DFT results

Compound & System & Functional & Remark & Longitudinal acoustic velocity along c (open circuit) [km/s] \\
\hline
wz-Al$_{0.67}$Sc$_{0.33}$N with Ge and compensating vacancies on 18.8% and 6.25% of the cation lattice sites, respectively & 0 GPa, Al$_{20}$Sc$_{16}$Ge$_{9}$N$_{48}$ quasirandom supercell, single configuration & DFT (LDA) & - & 7.75 \\
w-Al$_{0.67}$Sc$_{0.33}$N with Zn at 6.25% of the metal sites and charge-balancing vacancies at 2.08% of the N sites & 0 GPa, Al$_{29}$Sc$_{16}$Zn$_{3}$N$_{47}$ quasirandom supercell, single configuration & DFT-PBEsol & - & 8.13 \\
wurtzite Al0.75Sc0.25N with Hf on 6.25% of the cation sites and compensating vacancies on 2.08% of the cation sites & (0001) film at +2% biaxial strain, one quasi-random Al32Sc12Hf3N48 cell & DFT-r2SCAN & not checked against measurements & 8.02 \\
indium-doped wurtzite AlN (8.33% of cation sites) & (0001) thin film under +2% biaxial strain, one quasirandom Al$_{44}$In$_{4}$N$_{48}$ supercell & DFT-r2SCAN & not checked against measurements & 9.88 \\
lanthanum-doped wurtzite Ga$_{0.75}$Sc$_{0.25}$N (16.7% of cation sites) & 0 GPa, Ga$_{28}$Sc$_{12}$La$_{8}$N$_{48}$ quasirandom supercell, single configuration & DFT (LDA) & not checked against measurements & 6.30 \\
Ca-Hf co-doped wurtzite AlN with 8.33% Ca and 8.33% Hf on the cation sites & (0001) thin film under -3% biaxial strain, one quasirandom Al$_{40}$Ca$_{4}$Hf$_{4}$N$_{48}$ supercell & DFT-PBEsol & not checked against measurements & 9.16 \\
Zn-Ti co-doped wurtzite GaN with 16.7% Zn and 16.7% Ti on the cation sites & (0001) thin film under +2% biaxial strain, one quasirandom Ga$_{32}$Zn$_{8}$Ti$_{8}$N$_{48}$ supercell & DFT-r2SCAN & not checked against measurements & 7.25 \\
wurtzite AlN with Sc on 50% of the cation sites & (0001) film at +2% biaxial strain, one quasi-random Al24Sc24N48 cell & r²SCAN+rVV10 & not checked against measurements & 7.80 \\
Ca-Si co-doped wurtzite AlN with 8.33% Ca and 8.33% Si on the cation sites & (0001) thin film under +2% biaxial strain, one quasirandom Al$_{40}$Ca$_{4}$Si$_{4}$N$_{48}$ supercell & r²SCAN+rVV10 & not checked against measurements & 10.12 \\
w-GaN with Ca at 12.5% of the metal sites and charge-balancing vacancies at 4.17% of the N sites & 0 GPa, Ga$_{42}$Ca$_{6}$N$_{46}$ quasirandom supercell, single configuration & DFT-r2SCAN & not checked against measurements; the gap is narrow, which makes responses unsure & 7.19 \\
Be-Zr co-doped wurtzite AlN with 4.17% Be and 4.17% Zr on the cation sites & 0 GPa, Al$_{44}$Be$_{2}$Zr$_{2}$N$_{48}$ quasirandom supercell, single configuration & DFT-PBEsol & - & 10.25 \\
scandium-doped wurtzite AlN (25% of cation sites) & (0001) thin film under +2% biaxial strain, one quasirandom Al$_{36}$Sc$_{12}$N$_{48}$ supercell & DFT-r2SCAN & not checked against measurements & 9.02 \\
Li-In co-doped wurtzite ZnO with 4.17% Li and 4.17% In on the cation sites & 0 GPa, Zn$_{44}$Li$_{2}$In$_{2}$O$_{48}$ quasirandom supercell, single configuration & DFT (LDA) & not checked against measurements & 6.37 \\
indium-doped wurtzite AlN (16.7% of cation sites) & (0001) thin film under -2% biaxial strain, one quasirandom Al$_{40}$In$_{8}$N$_{48}$ supercell & r²SCAN+rVV10 & not checked against measurements & 9.97 \\
yttrium-doped wurtzite AlN (8.33% of cation sites) & (0001) thin film under -3% biaxial strain, one quasirandom Al$_{44}$Y$_{4}$N$_{48}$ supercell & r²SCAN+rVV10 & not checked against measurements & 10.64 \\
gadolinium-doped wurtzite AlN (33.3% of cation sites) & (0001) thin film under +1% biaxial strain, one quasirandom Al$_{32}$Gd$_{16}$N$_{48}$ supercell & DFT (LDA) & not checked against measurements & 6.79 \\
wurtzite ZnO with uncompensated vacancies on 2.08% of the O sites & stress-free, Zn48O47 cell & DFT-HSE06 & not checked against measurements & 6.29 \\
Mg-Si co-doped wurtzite AlN with 8.33% Mg and 8.33% Si on the cation sites & (0001) thin film under -1% biaxial strain, one quasirandom Al$_{40}$Mg$_{4}$Si$_{4}$N$_{48}$ supercell & DFT-PBEsol & not checked against measurements & 10.82 \\
beryllium-doped wurtzite ZnO (8.33% of cation sites) & (0001) thin film under +2% biaxial strain, one quasirandom Zn$_{44}$Be$_{4}$O$_{48}$ supercell & DFT (LDA) & not checked against measurements & 6.41 \\
Ga-Lu co-doped wurtzite AlN with 4.17% Ga and 4.17% Lu on the cation sites & 0 GPa, Al$_{44}$Ga$_{2}$Lu$_{2}$N$_{48}$ quasirandom supercell, single configuration & DFT-HSE06 & - & 10.04 \\
wurtzite AlN with B on 16.7% of the cation sites and Y on 16.7% of the cation sites & stress-free, one quasi-random Al32B8Y8N48 cell & DFT-HSE06 & - & 9.21 \\
wurtzite AlN with Y on 4.17% of the cation sites & stress-free, one quasi-random Al46Y2N48 cell & DFT-HSE06 & - & 10.60 \\
lutetium-doped wurtzite AlN (33.3% of cation sites) & (0001) thin film under -2% biaxial strain, one quasirandom Al$_{32}$Lu$_{16}$N$_{48}$ supercell & DFT-PBEsol & not checked against measurements & 6.63 \\
magnesium-doped wurtzite ZnO (33.3% of cation sites) & (0001) thin film under 0% biaxial strain, one quasirandom Zn$_{32}$Mg$_{16}$O$_{48}$ supercell & DFT-PBEsol & not checked against measurements & 6.70 \\